1. bare Ru(0001) versus dried amorphous SiO2, with strained, exposed Si and 1.4 free OH per nm², initial uptake of tricarbonyl(trimethylenemethane)ruthenium after the inhibitor aniline (100 Pa; a layer with a one-molecule gap in each cell wherever it stays), precursor at 10 Pa: transition-state theory on optB88-vdW//r2SCAN+rVV10 (no better than guessing on published processes) (remark: r2SCAN+rVV10 missed its lab check on sticking probabilities; first steps on ideal surfaces, not a film's selectivity; one patch of a glass that a learned potential made; the limits are for a further step that takes 1 s or no time; the slab has a lower form; this approach missed its lab check on selectivity; uptake on Ru(0001) may be too high) lower limit of log10 of the uptake rate on Ru(0001) over that on dried SiO2 (350 °C) 5.0, upper limit of log10 of the uptake rate on Ru(0001) over that on dried SiO2 (350 °C) 10.1
2. regular near-interface Si–Si bond in SiO2/Si(110) model 2, 1.8 Å into the Si from interface 2, at a site bonded to 1 O + 3 Si: HSE06 (remark: one site in one model) net spin moment (charge state 0) 0.00 μB, shortest distance across the vacancy, Si-Si (charge state 0) 2.32 Å
3. orthorhombic Rh2Si(102) slab (space group Pnma, orthorhombic), outer planes as cut: Rh/Rh/Rh/Rh at depths of 0.0/0.2/0.3/0.5 Å, axes: 5.5 × 3.9 × 7.4 Å: RPBE//rev-vdW-DF2 (remark: not checked against measurements) surface energy (at mid-range chemical potentials) 2.16 J/m²
4. bare Cu(111), tetrakis(dimethylamido)hafnium adsorbed on a full inhibitor layer of 1,3-dimethylimidazol-2-ylidene (bound by IMe → C5H7N2* + ½ H2; 3.4 per nm²), less one molecule per cell,, 1.48 nm² cell: transition-state theory on rev-vdW-DF2//r2SCAN+rVV10 (remark: not checked against measurements; with estimated vibrations) Arrhenius activation energy of molecular desorption (250 °C) 0.73 eV, log10 of the rate constant of molecular desorption in s⁻¹ (150 °C) 10.4, log10 of the rate constant of molecular desorption in s⁻¹ (250 °C) 12.1
5. the aqueous cleavage of the Ga-P bond of Ga(OH)2(H2O)-PH2 (a cluster model of GaP) by acid hydrolysis with H3O⁺, 3 further explicit waters, etchant at 1 mol/L, hydrolysis: ωB97M-V/C-PCM//B3LYP-D4 (remark: this method missed its lab check; includes the metal's uptake of water; the metal may hold too few waters) Gibbs energy of the reactant complex relative to the separated reactants (25 °C) -21.5 kJ/mol, Gibbs energy of the first transition state relative to the separated reactants (H transfer, 25 °C) 44.6 kJ/mol, Gibbs energy of the intermediate relative to the separated reactants (with the bond whole and no new group other than water on the metal, 25 °C) 1.3 kJ/mol, Gibbs energy of the product complex relative to the separated reactants (25 °C) -15.8 kJ/mol
6. SiH2I2 adsorbed on Si-terminated PtSi(011) (axes b < a < c) precovered with 6.3 Cl per nm², 1.58 nm² cell: rev-vdW-DF2 (remark: this method missed its lab check on clean surfaces; the surface itself rearranges) adsorption energy (negative if bound) -0.32 eV
7. the gas-phase dissociative ionization e⁻ + ZrCp2Me → ZrCpMe + Cp⁺ + 2 e⁻: B2GP-PLYP-D3(BJ)//ωB97X-D3(BJ) (remark: not checked against measurements) thermochemical threshold energy at 0 K 13.07 eV
8. a-GaZnO (Ga:Zn = 1:1), O atom (bonded to 3 Ga; 3.68 Å from the defect) at an O vacancy holding two H (charge +2; as one H on metal and a hydroxyl; the missing O was bonded to 2 Ga and 2 Zn; nearest metals Ga at 1.8 Å, Zn at 2.6 Å, Zn at 2.9 Å, Ga at 3.0 Å and Zn at 3.1 Å): r²SCAN (remark: such values missed their lab check; a learned potential made the glass) quadrupole coupling C_Q of ¹⁷O 5.53 MHz, field-gradient asymmetry η 0.60